First-principles data

1. C<sub>18</sub>H<sub>10</sub>FeN<sub>6</sub>Pd (space group No. 58): r2SCAN+rVV10 shifted to the HSE06 gap energy at which direct absorption first reaches 1 per micrometre 3.48 eV, calculated offset of the absorption onset above the band gap 0.04 eV, energy at which direct absorption first reaches 10 per micrometre 3.69 eV, direct absorption coefficient at 589 nm 0.00 per μm, theoretical maximum power conversion efficiency of a 0.5 μm thick solar cell from direct absorption 1.3 %
2. potassium heptafluoroniobate(V) (K<sub>2</sub>NbF<sub>7</sub>) (space group No. 14): r2SCAN shifted to the HSE06 gap energy at which direct absorption first reaches 1 per micrometre 6.96 eV, calculated offset of the absorption onset above the band gap 0.01 eV, energy at which direct absorption first reaches 10 per micrometre 7.53 eV, direct absorption coefficient at 589 nm 0.00 per μm, theoretical maximum power conversion efficiency of a 0.5 μm thick solar cell from direct absorption 0.0 %
3. RbK₂H₃ (space group Immm): r2SCAN shifted to the HSE06 gap energy at which direct absorption first reaches 1 per micrometre 4.24 eV, calculated offset of the absorption onset above the band gap 0.01 eV, energy at which direct absorption first reaches 10 per micrometre 4.38 eV, direct absorption coefficient at 589 nm 0.00 per μm, theoretical maximum power conversion efficiency of a 0.5 μm thick solar cell from direct absorption 0.0 %
4. KCoC4O4 (space group C2/c): r2SCAN shifted to the HSE06 gap energy at which direct absorption first reaches 1 per micrometre 5.00 eV, calculated offset of the absorption onset above the band gap 0.01 eV, energy at which direct absorption first reaches 10 per micrometre 5.05 eV, direct absorption coefficient at 589 nm 0.00 per μm, theoretical maximum power conversion efficiency of a 0.5 μm thick solar cell from direct absorption 0.0 %
5. C<sub>9</sub>H<sub>16</sub>B<sub>9</sub>CoP<sub>2</sub> (space group No. 2): r2SCAN+rVV10 shifted to the HSE06 gap energy at which direct absorption first reaches 1 per micrometre 3.24 eV, calculated offset of the absorption onset above the band gap 0.39 eV, energy at which direct absorption first reaches 10 per micrometre 3.48 eV, direct absorption coefficient at 589 nm 0.00 per μm, theoretical maximum power conversion efficiency of a 0.5 μm thick solar cell from direct absorption 3.8 %
6. CdBeS<sub>2</sub> (space group No. 115): r2SCAN shifted to the HSE06 gap energy at which direct absorption first reaches 1 per micrometre 3.27 eV, calculated offset of the absorption onset above the band gap 0.04 eV, energy at which direct absorption first reaches 10 per micrometre 4.43 eV, direct absorption coefficient at 589 nm 0.00 per μm, theoretical maximum power conversion efficiency of a 0.5 μm thick solar cell from direct absorption 2.3 %
7. alpha-BaV<sub>2</sub>(P<sub>2</sub>O<sub>7</sub>)<sub>2</sub>: r2SCAN+U shifted to the HSE06 gap energy at which direct absorption first reaches 1 per micrometre 3.48 eV, calculated offset of the absorption onset above the band gap 0.28 eV, energy at which direct absorption first reaches 10 per micrometre 5.56 eV, direct absorption coefficient at 589 nm 0.00 per μm, theoretical maximum power conversion efficiency of a 0.5 μm thick solar cell from direct absorption 1.1 %
8. cobalt(III) phosphate (CoPO<sub>4</sub>) (space group No. 33): r2SCAN+U shifted to the HSE06 gap energy at which direct absorption first reaches 1 per micrometre 3.18 eV, calculated offset of the absorption onset above the band gap 0.00 eV, energy at which direct absorption first reaches 10 per micrometre 3.30 eV, direct absorption coefficient at 589 nm 0.00 per μm, theoretical maximum power conversion efficiency of a 0.5 μm thick solar cell from direct absorption 2.9 %
9. Ba<sub>2</sub>YPuO<sub>6</sub> (space group No. 12): r2SCAN shifted to the HSE06 gap energy at which direct absorption first reaches 1 per micrometre 3.98 eV, calculated offset of the absorption onset above the band gap 0.87 eV, energy at which direct absorption first reaches 10 per micrometre 5.03 eV, direct absorption coefficient at 589 nm 0.00 per μm, theoretical maximum power conversion efficiency of a 0.5 μm thick solar cell from direct absorption 0.4 %
10. chromium(III) arsenate (CrAsO<sub>4</sub>) (space group No. 65): r2SCAN+U shifted to the HSE06 gap energy at which direct absorption first reaches 1 per micrometre 4.11 eV, calculated offset of the absorption onset above the band gap 1.02 eV, energy at which direct absorption first reaches 10 per micrometre 4.79 eV, direct absorption coefficient at 589 nm 0.00 per μm, theoretical maximum power conversion efficiency of a 0.5 μm thick solar cell from direct absorption 0.2 %
11. C16H13ClO2 (space group P21): r2SCAN+rVV10 shifted to the HSE06 gap energy at which direct absorption first reaches 1 per micrometre 3.16 eV, calculated offset of the absorption onset above the band gap 0.28 eV, energy at which direct absorption first reaches 10 per micrometre 3.17 eV, direct absorption coefficient at 589 nm 0.00 per μm, theoretical maximum power conversion efficiency of a 0.5 μm thick solar cell from direct absorption 2.7 %
12. RbCu<sub>2</sub>Br<sub>2</sub>Cl (space group No. 63): r2SCAN+rVV10 shifted to the HSE06 gap energy at which direct absorption first reaches 1 per micrometre 3.77 eV, calculated offset of the absorption onset above the band gap 0.29 eV, energy at which direct absorption first reaches 10 per micrometre 5.12 eV, direct absorption coefficient at 589 nm 0.00 per μm, theoretical maximum power conversion efficiency of a 0.5 μm thick solar cell from direct absorption 0.7 %
13. NaLiHg2Cl6 (space group R-3): r2SCAN+rVV10 shifted to the HSE06 gap energy at which direct absorption first reaches 1 per micrometre 4.01 eV, calculated offset of the absorption onset above the band gap 0.01 eV, energy at which direct absorption first reaches 10 per micrometre 4.40 eV, direct absorption coefficient at 589 nm 0.00 per μm, theoretical maximum power conversion efficiency of a 0.5 μm thick solar cell from direct absorption 0.0 %
14. LuBiO3 (space group R3c): r2SCAN shifted to the HSE06 gap with spin–orbit coupling energy at which direct absorption first reaches 1 per micrometre 3.87 eV, calculated offset of the absorption onset above the band gap 0.12 eV, energy at which direct absorption first reaches 10 per micrometre 3.97 eV, direct absorption coefficient at 589 nm 0.00 per μm, theoretical maximum power conversion efficiency of a 0.5 μm thick solar cell from direct absorption 0.1 %
15. C<sub>8</sub>H<sub>16</sub>N<sub>6</sub>S<sub>2</sub> (space group No. 15): r2SCAN+rVV10 shifted to the HSE06 gap energy at which direct absorption first reaches 1 per micrometre 2.94 eV, calculated offset of the absorption onset above the band gap 0.27 eV, energy at which direct absorption first reaches 10 per micrometre 3.60 eV, direct absorption coefficient at 589 nm 0.00 per μm, theoretical maximum power conversion efficiency of a 0.5 μm thick solar cell from direct absorption 4.9 %
16. CaI<sub>2</sub>·6H<sub>2</sub>O (space group No. 150): r2SCAN+rVV10 shifted to the HSE06 gap energy at which direct absorption first reaches 1 per micrometre 4.52 eV, calculated offset of the absorption onset above the band gap 0.18 eV, energy at which direct absorption first reaches 10 per micrometre 6.07 eV, direct absorption coefficient at 589 nm 0.00 per μm, theoretical maximum power conversion efficiency of a 0.5 μm thick solar cell from direct absorption 0.0 %